formula & case & theory & remark & mean W-O bond length between added atoms and the substrate [Å] \\
\hline
bcc W(100) with an ordered adlayer of one O atom per primitive surface cell & (1×1) surface cell & r2SCAN & the bare face reconstructs in a wider cell; the layer's order was imposed & 1.93 \\